| crystal | space group | functional | result |
|---|---|---|---|
| CaHfO₃ (calcium hafnate) | No. 63 | r²SCAN | hole effective mass along a 0.80 m_0; hole eff. mass (b direction) 1.8 m_0; effective hole mass along the crystallographic c axis 2.9 m_0 |
| Fr₃Hg₂F₇ | No. 139 | r²SCAN | valence-band hole effective mass within the ab plane 1.1 m_0 |
| C12H11IO | P-1 | r²SCAN+rVV10 | effective hole mass 6° away from the [111] direction 3.2 m_0; effective hole mass 11° away from the [011̄] direction 21 m_0 |
| AgAlSi2O6 | C2/c | r²SCAN | hole effective mass m_h* normal to the (001) plane 2.0 m_0; hole eff. mass (b direction) 4.4 m_0; hole effective mass along a 5.1 m_0 |
| Li₂AmSiO₄ | No. 121 | r²SCAN | valence-band hole effective mass within the ab plane 25 m_0; effective hole mass along the crystallographic c axis 29 m_0 |
| Sr₂ScPaO₆ | No. 14 | r²SCAN | valence-band hole effective mass at an angle of 12° to the reciprocal axis c* 1.9 m_0; hole eff. mass (b direction) 2.2 m_0; hole effective mass at 12° from the a axis 2.5 m_0 |
| SrCrO₄ (strontium chromate) | No. 14 | r²SCAN | hole mass 9° off the bc-plane normal 5.3 m_0; hole eff. mass (b direction) 5.7 m_0; hole effective mass at 9 degrees from the crystallographic c direction 15 m_0 |
| C₁₃H₁₇ClN₄O₄ | No. 4 | r²SCAN+rVV10 | hole effective mass perpendicular to the bc plane 3.3 m_0; effective hole mass along the crystallographic c axis 20 m_0 |
| VO₂ (vanadium dioxide) | No. 87 | r²SCAN+U | valence-band hole effective mass within the ab plane 2.7 m_0; effective hole mass along the crystallographic c axis 1.2 m_0 |
| Ag₅Pd₂F₁₂ | No. 2 | r²SCAN | hole mass 8° off the bc-plane normal 4.0 m_0; hole effective mass at 8° from the b axis 13 m_0 |
| NpO(PO₄) | No. 62 | r²SCAN | hole eff. mass (b direction) 6.0 m_0; effective hole mass along the crystallographic c axis 39 m_0 |
| RbInSb | No. 12 | r²SCAN+rVV10 | hole mass 2° off the bc-plane normal 0.13 m_0; hole effective mass at 2 degrees from the crystallographic c direction 0.84 m_0; hole eff. mass (b direction) 1.4 m_0 |
| SrNdCuSe₂S | No. 63 | r²SCAN | hole effective mass along a 0.77 m_0; effective hole mass along the crystallographic c axis 1.3 m_0; hole eff. mass (b direction) 1.3 m_0 |
| SrPbI4 | P2/m | r²SCAN+rVV10 | effective hole mass 15° away from the [101] direction 0.54 m_0; effective hole mass 23° away from the [101̄] direction 2.8 m_0; hole eff. mass (b direction) 4.2 m_0 |
| Li₂PbSnSeS₃ | No. 8 | r²SCAN | hole effective mass at 17 degrees from the crystallographic c direction 0.46 m_0; hole eff. mass (b direction) 0.71 m_0; hole mass 17° off the bc-plane normal 1.8 m_0 |
| Rb₄Zr₃Te₁₆ | No. 15 | r²SCAN+rVV10 | hole effective mass at 7° from the a axis 0.75 m_0; valence-band hole effective mass at an angle of 7° to the reciprocal axis c* 2.4 m_0; hole eff. mass (b direction) 9.8 m_0 |
| KGdTeSe | No. 160 | r²SCAN+rVV10 | valence-band hole effective mass within the ab plane 0.51 m_0; effective hole mass along the crystallographic c axis 3.4 m_0 |
| K₂SrCeF₈ | No. 119 | r²SCAN | valence-band hole effective mass within the ab plane 10 m_0; effective hole mass along the crystallographic c axis 4.7 m_0 |
| MnF₅ | No. 4 | r²SCAN+U+rVV10 | hole effective mass at 7° from the a axis 5.6 m_0; hole eff. mass (b direction) 12 m_0; valence-band hole effective mass at an angle of 7° to the reciprocal axis c* 39 m_0 |
| Na₂TiGeS₅ | No. 36 | r²SCAN | hole effective mass along a 0.35 m_0; effective hole mass along the crystallographic c axis 3.8 m_0 |
| Li₂MgMnBr₆ | No. 146 | r²SCAN+U | valence-band hole effective mass within the ab plane 6.2 m_0; effective hole mass along the crystallographic c axis 13 m_0 |
| Na₈CmSi₆O₁₈ | No. 166 | r²SCAN | valence-band hole effective mass within the ab plane 4.9 m_0; effective hole mass along the crystallographic c axis 25 m_0 |
| Sr₄AlRuO₈ | No. 65 | r²SCAN | effective hole mass along the crystallographic c axis 3.7 m_0; hole effective mass along a 4.2 m_0; hole eff. mass (b direction) 7.5 m_0 |
| Li₁₀N₃Br | No. 187 | r²SCAN | valence-band hole effective mass within the ab plane 2.1 m_0; effective hole mass along the crystallographic c axis 3.0 m_0 |
| Rb₂ZrBr₄Cl₂ | No. 139 | r²SCAN+rVV10 | valence-band hole effective mass within the ab plane 0.83 m_0 |
| Al₃AsSe₃ | No. 8 | r²SCAN+rVV10 | hole eff. mass (b direction) 0.36 m_0; hole effective mass at 4° from the a axis 2.9 m_0; valence-band hole effective mass at an angle of 4° to the reciprocal axis c* 15 m_0 |
| YZnCl5 | C2/c | r²SCAN+rVV10 | valence-band hole effective mass at an angle of 3° to the reciprocal axis c* 2.9 m_0; hole effective mass at 3° from the a axis 5.2 m_0; hole eff. mass (b direction) 5.9 m_0 |
| TlPbPS₄ | No. 62 | r²SCAN+rVV10 | hole effective mass along a 1.3 m_0; hole eff. mass (b direction) 1.6 m_0; effective hole mass along the crystallographic c axis 1.8 m_0 |
| rorisite (calcium chloride fluoride) | No. 129 | r²SCAN | valence-band hole effective mass within the ab plane 7.7 m_0; effective hole mass along the crystallographic c axis 7.8 m_0 |
| C10H14N8O4S2 | P21/c | r²SCAN+rVV10 | hole effective mass along a 2.9 m_0; hole eff. mass (b direction) 7.3 m_0 |
| LiCuSe | Pnma | r²SCAN | hole eff. mass (b direction) 0.27 m_0; effective hole mass along the crystallographic c axis 3.4 m_0; hole effective mass along a 4.3 m_0 |
| LiYZnP₂ | No. 156 | r²SCAN | valence-band hole effective mass within the ab plane 0.27 m_0; effective hole mass along the crystallographic c axis 0.54 m_0 |